Simulation summary

Formula; Space group; System; Theory; Remark; Result
ZrF3⁻ formation through loss of neutral OH in DEA to gaseous ZrF3(OH); -; -; CCSD(T)//ωB97X-D3(BJ); not checked against measurements; thermochemical threshold energy at 0 K 4.47 eV
an isolated pair of neutral H and Rh atoms; -; lowest electronic state found; scalar-relativistic r2SCAN; -; "highest occupied orbital energy (0.25 Å apart) -3.38 eV; highest occupied orbital energy (0.3 Å apart) -4.81 eV; highest occupied orbital energy (0.35 Å apart) -4.82 eV; highest occupied orbital energy (0.4 Å apart) -4.84 eV; highest occupied orbital energy (0.45 Å apart) -4.86 eV; highest occupied orbital energy (0.5 Å apart) -4.89 eV"
cubic diamond (carbon); -; cobalt on a lattice site, charge state +1, free-carrier scattering neglected; PBEsol (partly with r2SCAN force constants) + T-matrix and Boltzmann transport; "the same calculation in r2SCAN missed its lab check on dopants that give free carriers; from a small supercell, whose images affect the defect strongly"; "lattice thermal conductivity at 300 K (1e17 defects/cm³) 2290 W/(m K); lattice thermal conductivity at 300 K (1e18 defects/cm³) 2160 W/(m K); lattice thermal conductivity at 300 K (1e19 defects/cm³) 1580 W/(m K); lattice thermal conductivity at 300 K (1e20 defects/cm³) 630 W/(m K)"
rutile TiO2 with 1 Al for Ti and 1 V for Ti in 16 formula units; -; lowest arrangement found, stress-free, space group Cm, the ideal rutile cell's axes a ≤ b, single domain at 0 K and fixed strain; r2SCAN+rVV10 with PBEsol's Born charges and ε∞; "this method missed its lab check; the cell is polar, so this may be a frozen ferroelectric's response; undoped rutile TiO2 comes out much too soft"; "permittivity between fields of ±1 MV/cm (along c) 168; polarization induced by 1 MV/cm (along c, in the stiffer sense) 14.49 μC/cm²; energy density stored at 1 MV/cm (along c, in the stiffer sense) 6.82 J/cm³; polarization induced by 1 MV/cm (along c, in the softer sense) 15.07 μC/cm²; energy density stored at 1 MV/cm (along c, in the softer sense) 6.97 J/cm³"
gaseous TiCpBr⁺; -; doublet, cation of: bromo(cyclopentadienyl)titanium; ωB97X-D3(BJ); -; "Hirshfeld charge on the Ti atom 0.71 e; Hirshfeld charge on the cyclopentadienyl ligand 0.36 e; Hirshfeld charge on the Br atom -0.07 e; Hirshfeld spin population on the Ti atom 0.98; Hirshfeld spin population on the cyclopentadienyl ligand 0.04; Hirshfeld spin population on the Br atom -0.01"
gaseous SeBr3; -; name: selenium tribromide; ωB97X-D3(BJ); -; "shortest Se-Br distance (center to ligand) 2.278 Å; longest Se-Br distance (center to ligand) 2.429 Å; smallest Br-Se-Br angle 97 degrees; largest Br-Se-Br angle 142 degrees"
gas-phase reaction TaClBr2⁻ → TaClBr + Br⁻; -; -; ωB97M-V//ωB97X-D3(BJ); "not checked against measurements; a ground state's spin is unsure"; dissociation energy at 0 K 2.43 eV
gaseous CH3N(CH3)CH2CHCH2; -; 10 Pa in a N2 background of 100 Pa; unimolecular rate theory on CCSD(T)//PBE0-D3(BJ); "the same calculation in ωB97M-V missed its lab check on main-group rates; faster routes may be missing; the program warned about an electronic state"; "log10 of an upper bound on the total one-step unimolecular decomposition rate in s⁻¹ (100 °C) -18.6; log10 of an upper bound on the total one-step unimolecular decomposition rate in s⁻¹ (200 °C) -10.5; log10 of an upper bound on the total one-step unimolecular decomposition rate in s⁻¹ (300 °C) -5.3; log10 of an upper bound on the total one-step unimolecular decomposition rate in s⁻¹ (400 °C) -1.6; temperature at which an upper bound on the total one-step unimolecular decomposition rate reaches 0.01 s⁻¹ 385 °C"
ZnInGaO4; R3m; La on In's site, ordered model, neutral, averaged over directions; PBEsol (partly with r2SCAN force constants) + T-matrix and Boltzmann transport; "the same calculation in r2SCAN missed its lab check; the real, disordered material conducts heat much less well"; "lattice thermal conductivity at 300 K (1e17 defects/cm³) 23.2 W/(m K); lattice thermal conductivity at 300 K (1e18 defects/cm³) 23.2 W/(m K); lattice thermal conductivity at 300 K (1e19 defects/cm³) 22.7 W/(m K); lattice thermal conductivity at 300 K (1e20 defects/cm³) 20.4 W/(m K); lattice thermal conductivity at 300 K (1e21 defects/cm³) 14.0 W/(m K)"
the reaction Mo((CH3)3CN)2Cl2* + Zn* → Mo((CH3)3CN)2Cl* + ZnCl* on Mo(110); -; -; harmonic transition-state theory on r2SCAN+rVV10//rev-vdW-DF2; the same calculation in rev-vdW-DF2 missed its lab check on barriers; "log10 of the forward rate constant in s⁻¹ (200 °C, per site at unit coverages) 7.1; log10 of the forward rate constant in s⁻¹ (300 °C, per site at unit coverages) 8.2; log10 of the forward rate constant in s⁻¹ (400 °C, per site at unit coverages) 9.0; log10 of the backward rate constant in s⁻¹ (300 °C, per site at unit coverages) 11.5"
ZnO with 33.3% cation-site Mg doping in the layered-hexagonal (h-BN-type) phase, layers held planar; -; cell and ions relaxed to zero stress, single Zn32Mg16O48 SQS cell; r2SCAN+rVV10; -; "volume per cation site 22.21 Å³; c/a ratio 1.258"
non-crystalline SiO2; -; one Ne atom; rev-vdW-DF2 on r2SCAN+rVV10 geometries; "not checked against measurements; a learned potential made the glass"; solution energy at the lowest site (from the free gas, negative if bound, median over 5 cells) -0.10 eV
tmm adsorbed on Si-terminated tetragonal MoSi2(112); -; tmm: trimethylenemethane; r2SCAN+rVV10//rev-vdW-DF2; the same calculation in rev-vdW-DF2 missed its lab check; formation energy (against CH4(g) and H2(g)) 3.13 eV
TiI3/C54-TiSi2(111) (Si-terminated); -; -; rev-vdW-DF2; this method missed its lab check on binding energies; "harmonic free energy of adsorption at 10 Pa (200 °C) -1.52 eV; harmonic free energy of adsorption at 10 Pa (300 °C) -1.24 eV; harmonic free energy of adsorption at 10 Pa (400 °C) -0.97 eV"
the gas-phase dissociation C5Me5 → C9H12 (SMILES CC1=C(C)C(C)=C(C)[C]1) + CH3; -; parent molecule: pentamethylcyclopentadienyl radical; PBE0-D3(BJ)//ωB97X-D3(BJ); not checked against measurements; bond dissociation energy at 0 K 4.45 eV
rutile SnO2; P42/mnm; In on Sn's site next to interstitial H, in its lowest form at each charge; DD-r2SCAN; not checked against measurements; "relaxation volume (charge +1, Fermi level at the valence band top) 7.1 Å³; relaxation volume (charge +1, Fermi level at the conduction band bottom) 15.7 Å³"
Co dopant on the Zn sublattice at the (21-30)-plane 180° domain wall in wurtzite ZnO; -; IDB*, kink density 1 per 2.5 cells, wall displacement via kink migration, charge 0, wall coverage one defect per 89 Å²; r2SCAN on r2SCAN+rVV10 geometries; not checked against measurements; "barrier for the wall to step through the defect (easier direction) 0.539 eV; barrier for the wall to step through the defect (harder direction) 0.540 eV; highest overall climb for the wall to pass the defect (easier direction) 0.539 eV; highest overall climb for the wall to pass the defect (harder direction) 0.543 eV; barrier for the same area of wall without the defect 0.486 eV"
SiH3SiH* on mixed Ru/Si-terminated RuSi(110) (CsCl structure); -; -; rev-vdW-DF2; a bond is so stretched that an adsorbate may be little more than its pieces; "shortest bond from adsorbate Si to surface Ru 2.33 Å; shortest bond from adsorbate Si to surface Si 2.42 Å; shortest bond from adsorbate H to surface Ru 1.73 Å; longest Si-H bond length within the adsorbate 1.73 Å"
amorphous In-Ga-Zn oxide (In:Ga:Zn = 2:3:1); -; "In atom (neighbours O at 2.04, 2.16, 2.24, 2.28 and 2.39 Å; nearest metal Zn at 3.24 Å; 3.01 Å from the defect) at interstitial H (charge +1; as a hydroxyl; nearest metals Ga at 2.6 Å, In at 2.6 Å, Ga at 2.7 Å, In at 2.8 Å and In at 3.0 Å)"; LAK on r2SCAN geometries; "such values missed their lab check, which had only other elements; a learned potential made the glass"; "quadrupole coupling C_Q of ¹¹⁵In 262 MHz; field-gradient asymmetry η 0.13"
Si(CH3)4 + HCl → SiCl(CH3)3 + CH4 protolysis transition state in the gas phase; -; singlet reaction channel; ωB97X-D3(BJ); -; "Si-C distance (breaking bond) 2.21 Å; Si-C Mayer bond order (breaking bond) 0.52; H-Cl distance (breaking bond) 1.84 Å; H-Cl Mayer bond order (breaking bond) 0.30; Si-Cl distance (forming bond) 2.80 Å; Si-Cl Mayer bond order (forming bond) 0.33"
one Pd atom on free-standing pristine graphene, at 4% biaxial tension; -; -; HSE06+rVV10 on r2SCAN+rVV10 geometries; the same calculation in r2SCAN+rVV10 missed its lab check; "binding energy (at its deepest site, against the free atom, positive if bound) 1.44 eV; energy relative to the free atom (at the transition state for passing through) 8.45 eV"
Ir (iridium); Fm-3m, no. 225; rhenium replacing iridium at the intrinsic stacking fault on the (111) plane; PBEsol on r2SCAN geometries; not checked against measurements; segregation energy (on the site nearest the fault plane, negative if bound) -0.183 eV
the aqueous cleavage of the Sn-O bond of Sn(OH)3-OSn(OH)3 (a cluster model of SnO2) by water (helped by NH3); -; 3 further explicit waters, etchant at 1 mol/L, hydrolysis; LC-ωPBE-D3(BJ)/SMD//B3LYP-D4; "this method missed its lab check; the metal has fewer neighbors than in many solids, so may react far more easily than its film; the metal may hold too few waters; ωB97M-V's barriers on metals are below measured ones; forms with a further bridge, which can be much lower, were left out"; "Gibbs energy barrier at 25 °C (largest rise from the reactants or any minimum reached first) 41.3 kJ/mol; log10 of the Eyring rate per bond in s⁻¹ (25 °C, 1 mol/L of etchant) 5.6"
a-Si2N2O with NH2, OH and NH surface densities of 1.7, 3.4 and 3.4 nm⁻²; -; reaction N-H* + Si2H6 → N-SiH3* + SiH4, supercell area of 1.18 nm²; r2SCAN+rVV10; "one patch of a glass that a learned potential made; the slab has a lower form"; "Bader charge of the reacting N atom at the transition state -1.76 e; Bader charge of the reacting H atom at the transition state 0.45 e"
a parallel bilayer of InSe sliding from AbbA BccB to AbbA CaaC stacking; -; under a vertical pressure of 4 GPa, sites lettered from the bottom, anions in capitals; r2SCAN+rVV10; not checked against measurements; "2D elastic constant C11 of one layer 59.9 N/m; 2D elastic constant C12 of one layer 17.5 N/m"
clean Ge(001)-(2×1) under +1.5% biaxial strain; -; reaction GeH4(g) → GeH3* + H* (dissociative adsorption) at the two atoms of one dimer (bare Ge and bare Ge), surface supercell of 2.64 nm²; transition-state theory on RPBE//r2SCAN+rVV10; r2SCAN+rVV10 missed its lab check on barriers; "log10 of the rate of crossing the barrier in s⁻¹ (from the gas at 1 Torr, per free site, 300 °C) -3.3; log10 of the rate of crossing the barrier in s⁻¹ (from the gas at 1 Torr, per free site, 400 °C) -2.4; log10 of the rate of crossing the barrier in s⁻¹ (from the gas at 1 Torr, per free site, 500 °C) -1.7"
near-surface diffusion of atomic C into the Ru(0001) slab; -; C at 1.7 at./nm², from its strongest binding site on the surface to its strongest within 2.15 Å below it; rev-vdW-DF2 + harmonic transition-state theory; -; "log10 of the rate constant in s⁻¹ (200 °C) -4.4; log10 of the rate constant in s⁻¹ (300 °C) -1.4; log10 of the rate constant in s⁻¹ (400 °C) 0.8"
polar orthorhombic (Pca21) HfO2 with Ca on 3.12% of the cation sites and compensating vacancies on 1.56% of the O sites; -; (111) film at -1% biaxial strain, one quasi-random Hf31CaO63 cell, single domain, axis 1 the long one and 3 along the polarization as counted from fluorite; r2SCAN+rVV10; not checked against measurements; "elastic constant C44 95 GPa; elastic constant C55 95 GPa; elastic constant C66 133 GPa"
gas-phase abstraction from ScCl3 by CH3 to form ScCl2 and CH3Cl; -; -; transition-state theory with Eckart tunneling on PW6B95-D3(BJ)//ωB97X-D3(BJ); "not checked against measurements; in ωB97M-V at 300 °C it's limited by the products' separation, so only an upper bound"; "log10 of the rate constant in cm³ molecule⁻¹ s⁻¹ (100 °C, high-pressure limit) -29.4; log10 of the rate constant in cm³ molecule⁻¹ s⁻¹ (200 °C, high-pressure limit) -25.3; log10 of the rate constant in cm³ molecule⁻¹ s⁻¹ (300 °C, high-pressure limit) -22.5; log10 of the rate constant in cm³ molecule⁻¹ s⁻¹ (400 °C, high-pressure limit) -20.7"
AlN (aluminum nitride); -; palladium at the aluminum position, minimum-energy configuration at every charge state; r2SCAN; not checked against measurements; "relaxation volume (charge +1, Fermi level at the valence band top) 5.7 Å³; relaxation volume (charge +1, Fermi level at the conduction band bottom) 12.4 Å³; slope of the formation energy with tensile biaxial strain in the (001) plane (charge +1, Fermi level at the valence band top) -103 meV/%; slope of the formation energy with tensile strain under uniaxial stress along [100] (charge +1, Fermi level at the valence band top) -37 meV/%"
amorphous In-Ga oxide (In:Ga = 1:1); -; "In atom (neighbours O at 2.09, 2.14, 2.14, 2.19 and 2.28 Å; nearest metal In at 3.03 Å; 3.03 Å from the defect) at interstitial H (charge +1; as a hydroxyl; nearest metals In at 2.6 Å, In at 2.7 Å, In at 2.7 Å, In at 3.0 Å and Ga at 3.0 Å)"; r2SCAN; "such values missed their lab check, which had only other elements; a learned potential made the glass; includes a lasting rearrangement of the glass"; "quadrupole coupling C_Q of ¹¹⁵In 258 MHz; field-gradient asymmetry η 0.58"
(2×1) Si(100) with one fluorine atom chemisorbed on each atom of the surface dimers; -; "etch step F2(g) → F (on a further Si and a further Si) + F (on the site's neighbour Si), with the surface's Si-Si parted (the first reaction of F2 near the Si-Si dimer bond of (*O)2(*SiF)SiF; O inserted in two of its back bonds), in-plane cell area of 1.18 nm²"; RPBE//r2SCAN+rVV10; not checked against measurements; "adsorption energy before reaction (negative if bound) 0.15 eV; reaction energy (from the separated reactants to the product) -5.60 eV"